Relaxed structures from a DFT study of Si3H8 adsorbed on Co/Si-terminated CoSi(100) precovered with 3.2 Me-amd per nm²

They can include metastable forms and reference structures, such as a clean host or a free molecule. Learned potentials proposed many of the starting structures, and made any amorphous part.

A slab (C20Co64H53N10Si67), relaxed in rev-vdW-DF2 with the first 64 atoms held:
214
Lattice="12.4992 0 0 0 12.4992 0 0 0 30" pbc="T T F"
Co 0 2.219 6
Co 6.25 2.219 6
Co 3.125 5.344 6
Co 9.374 5.344 6
Co 0 8.469 6
Co 6.25 8.469 6
Co 3.125 11.594 6
Co 9.374 11.594 6
Si 0.983 0 6.055
Si 7.232 0 6.055
Si 4.107 3.125 6.055
Si 10.357 3.125 6.055
Si 0.983 6.25 6.055
Si 7.232 6.25 6.055
Si 4.107 9.374 6.055
Si 10.357 9.374 6.055
Si 4.687 0.58 6.874
Si 10.937 0.58 6.874
Co 2.468 1.562 6.929
Co 8.718 1.562 6.929
Si 1.562 3.704 6.874
Si 7.812 3.704 6.874
Co 5.593 4.687 6.929
Co 11.842 4.687 6.929
Si 4.687 6.829 6.874
Si 10.937 6.829 6.874
Co 2.468 7.812 6.929
Co 8.718 7.812 6.929
Si 1.562 9.954 6.874
Si 7.812 9.954 6.874
Co 5.593 10.937 6.929
Co 11.842 10.937 6.929
Co 4.687 2.468 8.21
Co 10.937 2.468 8.21
Co 1.562 5.593 8.21
Co 7.812 5.593 8.21
Co 4.687 8.718 8.21
Co 10.937 8.718 8.21
Co 1.562 11.842 8.21
Co 7.812 11.842 8.21
Si 0.58 1.562 8.264
Si 6.829 1.562 8.264
Si 3.704 4.687 8.264
Si 9.954 4.687 8.264
Si 0.58 7.812 8.264
Si 6.829 7.812 8.264
Si 3.704 10.937 8.264
Si 9.954 10.937 8.264
Co 5.344 0 9.139
Co 11.594 0 9.139
Si 3.125 0.983 9.084
Si 9.374 0.983 9.084
Co 2.219 3.125 9.139
Co 8.469 3.125 9.139
Si 0 4.107 9.084
Si 6.25 4.107 9.084
Co 5.344 6.25 9.139
Co 11.594 6.25 9.139
Si 3.125 7.232 9.084
Si 9.374 7.232 9.084
Co 2.219 9.374 9.139
Co 8.469 9.374 9.139
Si 0 10.357 9.084
Si 6.25 10.357 9.084
Co 0.016 2.221 10.421
Co 6.271 2.216 10.419
Co 3.137 5.336 10.416
Co 9.388 5.345 10.429
Co 0.012 8.472 10.423
Co 6.265 8.477 10.422
Co 3.14 11.606 10.421
Co 9.395 11.607 10.423
Si 7.236 -0.001 10.502
Si 4.112 3.102 10.486
Si 10.355 3.108 10.491
Si 0.979 6.247 10.471
Si 7.242 6.244 10.491
Si 4.108 9.383 10.484
Si 10.36 9.372 10.496
Si 0.983 12.49 10.501
Si 4.706 0.556 11.329
Si 10.959 0.553 11.336
Si 1.599 3.684 11.298
Si 7.833 3.694 11.326
Co 5.606 4.657 11.281
Co 11.837 4.674 11.316
Si 4.694 6.813 11.29
Si 10.956 6.798 11.341
Co 2.476 7.768 11.294
Co 8.741 7.767 11.328
Si 1.564 9.921 11.3
Si 7.818 9.943 11.283
Co 2.483 1.532 11.356
Co 8.731 1.542 11.358
Co 5.604 10.918 11.35
Co 11.858 10.913 11.353
Co 4.726 2.463 12.599
Co 10.965 2.454 12.607
Co 1.59 5.612 12.573
Co 7.862 5.63 12.618
Co 4.723 8.716 12.568
Co 10.974 8.695 12.588
Co 1.612 11.8 12.595
Co 7.862 11.827 12.599
Si 0.614 1.509 12.802
Si 6.853 1.525 12.806
Si 3.722 4.672 12.777
Si 9.945 4.651 12.808
Si 0.569 7.766 12.846
Si 6.849 7.811 12.819
Si 3.733 10.928 12.841
Si 9.999 10.94 12.845
Co 8.481 9.334 13.328
Si 0.109 3.984 13.365
Si 6.303 4.074 13.414
Co 5.33 6.191 13.405
Si 3.215 7.172 13.441
Co 2.243 9.283 13.367
Co 8.456 3.035 13.517
Co 2.252 3.059 13.479
Co 5.393 12.408 13.488
Co 11.66 12.399 13.505
Si 3.184 0.904 13.614
Si 9.445 0.909 13.627
Co 11.601 6.039 13.589
Si 9.522 7.221 13.615
Si 0.085 10.26 13.62
Si 6.319 10.268 13.595
N 2.761 0.827 15.437
N 9.066 0.757 15.445
H 11.498 1.997 15.445
N 2.596 3.123 15.404
H 5.844 8.019 15.441
H 8.186 8.903 15.363
N 5.893 10.116 15.402
H 2.625 11.245 15.434
H 9.45 11.208 15.418
N 5.629 12.401 15.42
N 11.918 12.45 15.433
H 5.233 1.951 15.473
N 8.555 3.005 15.451
H 2.531 5.214 15.477
N 11.364 5.921 15.535
N 9.504 7.28 15.466
H 0.096 8.112 15.518
N 12.315 10.179 15.456
H 8.198 5.063 15.566
H 0.503 4.636 15.748
C 5.493 8.871 16.041
C 5.657 1.176 16.126
C 11.892 1.233 16.128
C 8.775 1.888 16.127
C 2.7 2.003 16.101
C 2.914 4.375 16.074
H 4.013 4.516 16.143
C 8.72 8.307 16.136
H 4.39 8.789 16.085
C 5.787 11.279 16.097
C 12.144 11.345 16.125
C 9.092 11.971 16.122
C 8.133 4.175 16.205
C 10.402 6.564 16.176
C 0.129 8.972 16.2
C 2.687 12.07 16.162
H 6.687 1.474 16.345
H 0.409 1.545 16.413
C 12.203 5.055 16.362
H 8.084 11.672 16.44
H 7.072 4.074 16.513
H 1.143 9.014 16.641
H 9.357 9.006 16.708
H 11.627 4.207 16.783
H 7.948 7.889 16.803
H 3.559 11.899 16.808
H 1.79 12.037 16.787
H 11.266 1.224 17.036
H 11.904 8.795 17.011
H 9.756 11.965 16.999
H 5.095 1.153 17.07
H 8.735 4.34 17.113
H 2.488 4.446 17.089
H 2.706 7.181 17.064
H 5.9 8.772 17.06
H 0.171 5.606 17.2
H 6.168 6.079 17.399
C 8.716 1.883 17.64
C 2.76 2.043 17.612
C 5.886 11.215 17.607
C 12.2 11.3 17.636
C 10.294 6.519 17.682
H 6.697 10.535 17.908
H 7.812 2.391 18.006
H 1.881 2.569 18.02
H 3.648 2.599 17.952
H 10.387 5.487 18.048
H 9.338 6.92 18.035
H 0.579 10.739 17.989
H 11.315 10.773 18.032
H 6.084 12.196 18.049
H 8.729 0.871 18.054
H 2.795 1.043 18.055
H 9.579 2.432 18.054
H 4.957 10.82 18.053
H 12.229 12.298 18.083
H 11.104 7.096 18.157
Si 2.62 7.483 18.523
H 3.06 8.896 18.752
Si 6.189 6.15 18.89
H 1.197 7.363 18.973
H 6.797 7.457 19.294
H 7.056 5.052 19.421
H 3.493 4.617 19.583
Si 4.002 6.019 19.723
H 3.991 6.359 21.181

A slab (C20Co64H53N10Si67), relaxed in rev-vdW-DF2 with the first 64 atoms held:
214
Lattice="12.4992 0 0 0 12.4992 0 0 0 30" pbc="T T F"
Co 0 2.219 6
Co 6.25 2.219 6
Co 3.125 5.344 6
Co 9.374 5.344 6
Co 0 8.469 6
Co 6.25 8.469 6
Co 3.125 11.594 6
Co 9.374 11.594 6
Si 0.983 0 6.055
Si 7.232 0 6.055
Si 4.107 3.125 6.055
Si 10.357 3.125 6.055
Si 0.983 6.25 6.055
Si 7.232 6.25 6.055
Si 4.107 9.374 6.055
Si 10.357 9.374 6.055
Si 4.687 0.58 6.874
Si 10.937 0.58 6.874
Co 2.468 1.562 6.929
Co 8.718 1.562 6.929
Si 1.562 3.704 6.874
Si 7.812 3.704 6.874
Co 5.593 4.687 6.929
Co 11.842 4.687 6.929
Si 4.687 6.829 6.874
Si 10.937 6.829 6.874
Co 2.468 7.812 6.929
Co 8.718 7.812 6.929
Si 1.562 9.954 6.874
Si 7.812 9.954 6.874
Co 5.593 10.937 6.929
Co 11.842 10.937 6.929
Co 4.687 2.468 8.21
Co 10.937 2.468 8.21
Co 1.562 5.593 8.21
Co 7.812 5.593 8.21
Co 4.687 8.718 8.21
Co 10.937 8.718 8.21
Co 1.562 11.842 8.21
Co 7.812 11.842 8.21
Si 0.58 1.562 8.264
Si 6.829 1.562 8.264
Si 3.704 4.687 8.264
Si 9.954 4.687 8.264
Si 0.58 7.812 8.264
Si 6.829 7.812 8.264
Si 3.704 10.937 8.264
Si 9.954 10.937 8.264
Co 5.344 0 9.139
Co 11.594 0 9.139
Si 3.125 0.983 9.084
Si 9.374 0.983 9.084
Co 2.219 3.125 9.139
Co 8.469 3.125 9.139
Si 0 4.107 9.084
Si 6.25 4.107 9.084
Co 5.344 6.25 9.139
Co 11.594 6.25 9.139
Si 3.125 7.232 9.084
Si 9.374 7.232 9.084
Co 2.219 9.374 9.139
Co 8.469 9.374 9.139
Si 0 10.357 9.084
Si 6.25 10.357 9.084
Co 0.016 2.224 10.422
Co 6.272 2.217 10.418
Co 3.138 5.335 10.417
Co 9.388 5.344 10.427
Co 0.011 8.472 10.423
Co 6.264 8.475 10.423
Co 3.141 11.605 10.418
Co 9.394 11.607 10.422
Si 4.111 3.104 10.486
Si 10.357 3.111 10.493
Si 0.979 6.244 10.473
Si 7.241 6.243 10.491
Si 4.108 9.381 10.484
Si 10.359 9.372 10.496
Si 0.983 12.492 10.496
Si 7.237 12.498 10.5
Si 4.706 0.558 11.322
Si 10.96 0.556 11.334
Si 1.598 3.68 11.309
Si 7.836 3.693 11.328
Co 5.607 4.656 11.284
Co 11.84 4.674 11.324
Si 4.694 6.811 11.293
Si 10.954 6.803 11.336
Co 2.478 7.767 11.293
Co 8.74 7.766 11.328
Si 1.562 9.919 11.298
Si 7.816 9.94 11.285
Co 5.605 10.917 11.348
Co 2.482 1.532 11.355
Co 8.734 1.542 11.355
Co 11.855 10.915 11.351
Co 4.725 2.465 12.596
Co 10.969 2.459 12.607
Co 1.596 5.608 12.574
Co 7.86 5.626 12.615
Co 4.724 8.717 12.572
Co 10.971 8.703 12.59
Co 1.607 11.797 12.583
Co 7.86 11.825 12.596
Si 0.613 1.516 12.802
Si 6.854 1.531 12.793
Si 3.721 4.665 12.786
Si 9.948 4.658 12.813
Si 0.574 7.778 12.835
Si 6.847 7.812 12.823
Si 3.733 10.925 12.826
Si 9.999 10.938 12.841
Co 8.477 9.335 13.329
Si 0.111 3.997 13.392
Si 6.308 4.074 13.42
Co 5.329 6.191 13.409
Si 3.214 7.171 13.446
Co 2.243 9.284 13.368
Co 2.255 3.044 13.502
Co 8.466 3.027 13.52
Co 5.394 12.415 13.472
Co 11.659 12.406 13.501
Si 3.178 0.879 13.598
Si 9.448 0.899 13.62
Co 11.609 6.073 13.558
Si 9.516 7.215 13.614
Si 0.085 10.271 13.625
Si 6.316 10.277 13.61
N 2.736 0.744 15.412
N 9.054 0.719 15.433
H 11.469 2.021 15.437
N 2.622 3.045 15.433
H 5.673 8.076 15.429
H 7.994 8.672 15.434
N 5.866 10.162 15.417
H 2.74 11.157 15.375
H 9.496 11.177 15.409
N 5.636 12.449 15.404
N 11.904 12.476 15.43
N 8.588 2.975 15.457
H 2.928 5.116 15.501
N 11.464 6.068 15.49
N 9.463 7.2 15.461
H 0.194 8.162 15.531
N 12.322 10.208 15.464
H 4.946 1.913 15.562
H 8.28 5.036 15.588
H 0.966 5.594 15.692
H 6.663 1.735 15.766
C 5.707 1.266 16.014
C 11.861 1.26 16.125
C 8.761 1.842 16.123
C 2.691 1.902 16.103
C 5.438 8.935 16.075
C 5.773 11.337 16.1
C 12.134 11.375 16.127
C 9.084 11.926 16.099
C 2.701 11.973 16.114
C 8.184 4.146 16.218
C 3.025 4.243 16.156
C 10.441 6.573 16.152
C 8.515 8.037 16.175
H 4.341 8.925 16.219
C 0.172 9.017 16.217
C 0.039 5.452 16.254
H 0.374 1.579 16.42
H 12.385 4.36 16.368
H 8.071 11.594 16.365
H 7.116 4.071 16.513
H 4.093 4.189 16.452
H 7.747 7.448 16.706
H 1.173 9.104 16.682
H 1.77 11.867 16.678
H 3.54 11.854 16.812
H 9.014 8.713 16.893
H 11.226 1.248 17.025
H 11.936 8.804 17.009
H 9.707 11.934 17.005
H 5.577 1.265 17.108
H 8.781 4.285 17.135
H 2.428 4.418 17.07
H 5.927 8.783 17.052
H 2.672 7.241 17.182
H 0.171 5.899 17.254
H 5.92 5.932 17.406
C 8.61 1.807 17.626
C 2.766 1.908 17.612
C 5.838 11.263 17.61
C 12.172 11.335 17.64
C 10.329 6.467 17.656
H 3.725 2.335 17.95
H 7.705 2.346 17.939
H 6.717 10.678 17.925
H 8.55 0.786 18.014
H 2.671 0.905 18.039
H 1.972 2.542 18.035
H 10.67 5.482 18.001
H 9.293 6.604 17.987
H 4.953 10.746 18.014
H 0.553 10.787 18.008
H 11.289 10.799 18.025
H 9.465 2.307 18.111
H 5.9 12.248 18.083
H 12.185 12.335 18.083
H 10.946 7.225 18.168
Si 2.587 7.526 18.645
Si 6.016 5.96 18.897
H 3.136 8.895 18.901
H 1.154 7.513 19.076
H 6.715 7.22 19.303
H 6.843 4.8 19.355
H 3.248 4.578 19.64
Si 3.858 5.936 19.806
H 3.901 6.243 21.271

A slab (C20Co64H53N10Si67), relaxed in rev-vdW-DF2 with the first 64 atoms held:
214
Lattice="12.4992 0 0 0 12.4992 0 0 0 30" pbc="T T F"
Co 0 2.219 6
Co 6.25 2.219 6
Co 3.125 5.344 6
Co 9.374 5.344 6
Co 0 8.469 6
Co 6.25 8.469 6
Co 3.125 11.594 6
Co 9.374 11.594 6
Si 0.983 0 6.055
Si 7.232 0 6.055
Si 4.107 3.125 6.055
Si 10.357 3.125 6.055
Si 0.983 6.25 6.055
Si 7.232 6.25 6.055
Si 4.107 9.374 6.055
Si 10.357 9.374 6.055
Si 4.687 0.58 6.874
Si 10.937 0.58 6.874
Co 2.468 1.562 6.929
Co 8.718 1.562 6.929
Si 1.562 3.704 6.874
Si 7.812 3.704 6.874
Co 5.593 4.687 6.929
Co 11.842 4.687 6.929
Si 4.687 6.829 6.874
Si 10.937 6.829 6.874
Co 2.468 7.812 6.929
Co 8.718 7.812 6.929
Si 1.562 9.954 6.874
Si 7.812 9.954 6.874
Co 5.593 10.937 6.929
Co 11.842 10.937 6.929
Co 4.687 2.468 8.21
Co 10.937 2.468 8.21
Co 1.562 5.593 8.21
Co 7.812 5.593 8.21
Co 4.687 8.718 8.21
Co 10.937 8.718 8.21
Co 1.562 11.842 8.21
Co 7.812 11.842 8.21
Si 0.58 1.562 8.264
Si 6.829 1.562 8.264
Si 3.704 4.687 8.264
Si 9.954 4.687 8.264
Si 0.58 7.812 8.264
Si 6.829 7.812 8.264
Si 3.704 10.937 8.264
Si 9.954 10.937 8.264
Co 5.344 0 9.139
Co 11.594 0 9.139
Si 3.125 0.983 9.084
Si 9.374 0.983 9.084
Co 2.219 3.125 9.139
Co 8.469 3.125 9.139
Si 0 4.107 9.084
Si 6.25 4.107 9.084
Co 5.344 6.25 9.139
Co 11.594 6.25 9.139
Si 3.125 7.232 9.084
Si 9.374 7.232 9.084
Co 2.219 9.374 9.139
Co 8.469 9.374 9.139
Si 0 10.357 9.084
Si 6.25 10.357 9.084
Co 0.014 2.215 10.423
Co 6.268 2.225 10.428
Co 3.139 5.337 10.411
Co 9.394 5.344 10.423
Co 0.023 8.482 10.42
Co 6.269 8.474 10.404
Co 3.121 11.604 10.434
Co 9.392 11.615 10.421
Si 7.236 0.023 10.493
Si 4.106 3.098 10.505
Si 10.359 3.108 10.493
Si 0.987 6.235 10.478
Si 7.239 6.227 10.475
Si 4.104 9.386 10.464
Si 10.373 9.39 10.471
Si 0.975 12.49 10.517
Si 4.687 0.545 11.332
Si 1.577 3.661 11.312
Si 7.824 3.674 11.331
Co 11.865 4.657 11.341
Si 4.705 6.792 11.281
Si 10.972 6.806 11.309
Co 2.472 7.809 11.309
Co 8.727 7.799 11.311
Si 1.575 9.942 11.331
Si 7.847 9.949 11.267
Co 5.569 10.943 11.325
Si 10.946 0.543 11.352
Co 2.476 1.52 11.369
Co 8.718 1.555 11.387
Co 5.591 4.649 11.36
Co 11.849 10.927 11.363
Co 4.711 8.691 12.538
Co 4.716 2.385 12.61
Co 10.954 2.426 12.588
Co 1.595 5.565 12.574
Co 7.825 5.576 12.582
Co 10.969 8.732 12.559
Co 1.565 11.803 12.644
Co 7.843 11.816 12.573
Si 6.833 7.718 12.742
Si 0.58 1.495 12.844
Si 3.72 4.615 12.792
Si 10.005 4.668 12.762
Si 0.588 7.801 12.774
Si 9.953 10.913 12.835
Si 6.877 1.527 12.885
Si 3.687 10.918 12.861
Si 6.298 10.182 13.334
Si 3.194 7.119 13.385
Si 9.499 7.138 13.42
Co 2.24 3.015 13.463
Co 8.512 3.15 13.517
Co 5.352 6.153 13.514
Co 11.662 6.174 13.499
Co 2.259 9.223 13.524
Co 8.48 9.205 13.455
Si 6.279 3.927 13.597
Si 0.037 3.978 13.552
Si 0.08 10.204 13.645
Co 5.399 12.349 13.594
Co 11.573 12.342 13.578
Si 3.157 0.897 13.714
Si 9.447 0.941 13.675
H 8.861 9.67 14.844
H 4.991 5.669 14.895
H 5.489 0.358 15.04
H 10.167 5.077 15.208
H 12.181 1.803 15.28
H 1.922 5.234 15.338
H 4.468 2.536 15.398
N 2.338 3.194 15.381
N 6.223 3.526 15.415
N 12.13 3.826 15.352
N 8.424 3.992 15.368
N 12.2 6.07 15.42
H 0.928 7.681 15.394
Si 7.311 9.013 15.386
N 2.222 9.439 15.441
N 12.447 9.769 15.447
N 9.248 0.605 15.504
Si 6.129 6.975 15.485
H 4.282 9.136 15.514
Si 6.181 11.258 15.453
N 11.429 12.366 15.526
N 2.787 0.945 15.559
H 7.387 1.504 15.636
H 10.423 10.228 15.559
H 3.577 4.842 15.743
H 0.959 12.028 15.678
H 3.364 11.48 15.812
H 7.596 11.517 15.796
C 2.534 4.528 15.907
H 10.783 8.545 15.921
C 11.845 2.58 15.963
C 9.449 4.8 15.974
H 7.272 6.194 16.043
C 2.504 2.136 16.148
H 10.759 2.452 16.1
C 5.174 2.888 16.144
C 7.313 3.919 16.074
C 12.173 4.929 16.08
C 0.43 7.072 16.142
C 1.104 9.596 16.13
C 11.145 9.579 16.057
C 10.324 0.157 16.183
C 3.416 9.058 16.18
C 8.191 1.19 16.308
C 0.127 12.245 16.342
H 9.053 5.746 16.388
C 3.186 12.361 16.431
H 3.346 8.002 16.502
H 5.547 2.01 16.706
H 5.25 7.055 16.722
H 8.571 2.069 16.845
H 9.949 4.25 16.784
H 1.224 6.646 16.779
H 12.278 7.67 16.79
H 7.893 9.202 16.787
H 5.47 11.067 16.757
H 0.344 0.685 16.861
H 12.357 2.469 16.928
H 4.679 3.562 16.861
H 4.111 0.097 16.98
H 7.779 0.487 17.046
H 2.334 4.631 16.982
H 3.612 9.675 17.072
H 11.123 9.823 17.13
H 0.043 11.48 17.115
H 2.414 12.108 17.174
C 7.216 4.141 17.564
C 12.164 4.913 17.595
C 1.161 9.513 17.64
C 10.212 0.064 17.687
C 2.484 2.189 17.659
H 6.362 4.788 17.806
H 2.113 3.146 18.033
H 11.671 4.02 17.993
H 8.121 4.591 17.982
H 0.679 4.949 18.021
H 11.626 5.797 17.967
H 1.634 8.574 17.96
H 1.783 10.327 18.041
H 9.333 11.958 17.955
H 10.069 1.06 18.136
H 1.839 1.396 18.063
H 3.486 2.022 18.084
H 7.05 3.173 18.068
H 0.176 9.571 18.113
H 11.092 12.11 18.148

A slab (C20Co64H53N10Si67), relaxed in rev-vdW-DF2 with the first 64 atoms held:
214
Lattice="12.4992 0 0 0 12.4992 0 0 0 30" pbc="T T F"
Co 0 2.219 6
Co 6.25 2.219 6
Co 3.125 5.344 6
Co 9.374 5.344 6
Co 0 8.469 6
Co 6.25 8.469 6
Co 3.125 11.594 6
Co 9.374 11.594 6
Si 0.983 0 6.055
Si 7.232 0 6.055
Si 4.107 3.125 6.055
Si 10.357 3.125 6.055
Si 0.983 6.25 6.055
Si 7.232 6.25 6.055
Si 4.107 9.374 6.055
Si 10.357 9.374 6.055
Si 4.687 0.58 6.874
Si 10.937 0.58 6.874
Co 2.468 1.562 6.929
Co 8.718 1.562 6.929
Si 1.562 3.704 6.874
Si 7.812 3.704 6.874
Co 5.593 4.687 6.929
Co 11.842 4.687 6.929
Si 4.687 6.829 6.874
Si 10.937 6.829 6.874
Co 2.468 7.812 6.929
Co 8.718 7.812 6.929
Si 1.562 9.954 6.874
Si 7.812 9.954 6.874
Co 5.593 10.937 6.929
Co 11.842 10.937 6.929
Co 4.687 2.468 8.21
Co 10.937 2.468 8.21
Co 1.562 5.593 8.21
Co 7.812 5.593 8.21
Co 4.687 8.718 8.21
Co 10.937 8.718 8.21
Co 1.562 11.842 8.21
Co 7.812 11.842 8.21
Si 0.58 1.562 8.264
Si 6.829 1.562 8.264
Si 3.704 4.687 8.264
Si 9.954 4.687 8.264
Si 0.58 7.812 8.264
Si 6.829 7.812 8.264
Si 3.704 10.937 8.264
Si 9.954 10.937 8.264
Co 5.344 0 9.139
Co 11.594 0 9.139
Si 3.125 0.983 9.084
Si 9.374 0.983 9.084
Co 2.219 3.125 9.139
Co 8.469 3.125 9.139
Si 0 4.107 9.084
Si 6.25 4.107 9.084
Co 5.344 6.25 9.139
Co 11.594 6.25 9.139
Si 3.125 7.232 9.084
Si 9.374 7.232 9.084
Co 2.219 9.374 9.139
Co 8.469 9.374 9.139
Si 0 10.357 9.084
Si 6.25 10.357 9.084
Co 0.015 2.225 10.423
Co 6.272 2.217 10.418
Co 3.137 5.335 10.417
Co 9.389 5.344 10.427
Co 0.01 8.472 10.424
Co 6.264 8.476 10.423
Co 3.142 11.605 10.418
Co 9.395 11.608 10.422
Si 4.11 3.105 10.485
Si 10.357 3.112 10.494
Si 0.978 6.245 10.473
Si 7.24 6.243 10.489
Si 4.109 9.381 10.485
Si 10.359 9.371 10.499
Si 0.983 12.492 10.496
Si 7.237 12.498 10.5
Si 4.706 0.559 11.32
Si 10.96 0.556 11.335
Si 1.596 3.68 11.31
Si 7.836 3.692 11.329
Co 5.606 4.656 11.283
Co 11.838 4.676 11.328
Si 4.694 6.812 11.292
Si 10.952 6.804 11.337
Co 2.479 7.767 11.292
Co 8.74 7.765 11.327
Si 1.563 9.919 11.298
Si 7.816 9.94 11.284
Co 5.606 10.918 11.348
Co 2.482 1.532 11.353
Co 8.733 1.542 11.357
Co 11.856 10.915 11.35
Co 4.725 2.466 12.594
Co 10.968 2.46 12.61
Co 1.594 5.609 12.573
Co 7.857 5.624 12.612
Co 4.726 8.718 12.574
Co 10.969 8.703 12.596
Co 1.609 11.796 12.581
Co 7.862 11.824 12.596
Si 0.613 1.518 12.8
Si 6.855 1.532 12.796
Si 3.721 4.666 12.783
Si 9.947 4.658 12.818
Si 0.575 7.781 12.832
Si 6.848 7.812 12.823
Si 3.736 10.925 12.829
Si 10.002 10.939 12.842
Co 8.48 9.335 13.328
Si 0.11 4.002 13.4
Si 6.305 4.074 13.418
Co 5.329 6.191 13.406
Si 3.215 7.171 13.445
Co 2.246 9.284 13.367
Co 2.257 3.043 13.497
Co 8.461 3.026 13.527
Co 5.396 12.419 13.468
Co 11.665 12.404 13.501
Si 3.179 0.878 13.595
Si 9.448 0.9 13.621
Co 11.606 6.083 13.559
Si 9.505 7.209 13.616
Si 0.089 10.269 13.628
Si 6.319 10.277 13.608
N 2.745 0.746 15.41
N 9.068 0.717 15.436
H 11.458 2.018 15.432
N 2.633 3.043 15.424
H 5.56 8.115 15.445
N 5.895 10.182 15.421
H 2.55 11.169 15.371
H 9.533 11.179 15.405
N 5.65 12.47 15.393
N 11.924 12.478 15.428
H 5.063 1.97 15.464
N 8.566 2.968 15.464
H 2.898 5.116 15.481
N 11.473 6.113 15.489
N 9.418 7.146 15.464
H 0.245 8.173 15.535
H 7.829 8.476 15.462
N 12.355 10.212 15.472
H 8.226 5.019 15.588
H 1.001 5.745 15.665
C 5.669 1.269 16.051
C 11.881 1.267 16.114
H 6.682 1.681 16.053
C 8.778 1.84 16.13
C 2.708 1.905 16.099
C 3.01 4.25 16.143
C 5.411 8.988 16.096
C 5.827 11.368 16.091
C 12.161 11.381 16.129
C 9.116 11.922 16.099
C 2.687 11.975 16.109
C 8.175 4.139 16.235
C 10.426 6.567 16.151
C 8.365 7.84 16.185
C 0.206 9.021 16.227
C 0.093 5.586 16.254
H 4.321 9.056 16.279
H 0.397 1.602 16.375
H 4.077 4.22 16.445
H 12.494 4.494 16.42
H 8.11 11.578 16.369
H 7.125 4.05 16.591
H 7.632 7.146 16.637
H 1.199 9.108 16.713
H 3.6 11.766 16.682
H 1.839 11.951 16.799
H 11.273 1.253 17.032
H 2.403 4.415 17.049
H 8.767 8.504 16.972
H 11.956 8.796 17.004
H 9.743 11.933 17.001
H 5.29 1.235 17.083
H 8.82 4.3 17.114
H 2.827 7.08 17.096
H 5.921 8.801 17.057
H 0.226 6.085 17.23
C 8.694 1.82 17.639
C 2.78 1.919 17.609
C 5.981 11.346 17.599
C 12.198 11.345 17.641
C 10.324 6.454 17.655
H 3.659 2.487 17.949
H 6.674 10.548 17.899
H 8.734 0.806 18.047
H 2.839 0.912 18.035
H 7.765 2.295 17.987
H 1.896 2.425 18.031
H 10.77 5.513 18.005
H 9.28 6.48 17.985
H 0.586 10.808 18.005
H 11.321 10.797 18.026
H 6.371 12.295 17.981
H 9.528 2.396 18.073
H 5.021 11.148 18.106
H 12.2 12.345 18.086
H 10.854 7.277 18.163
H 4.901 6.798 18.352
Si 3.428 7.026 18.459
H 2.963 10.181 18.657
H 2.831 5.884 19.22
H 12.299 8.439 19.6
Si 2.937 9.019 19.602
Si 0.819 8.881 20.599
H 3.949 9.291 20.673
H 0.38 10.195 21.161
H 0.849 7.877 21.705
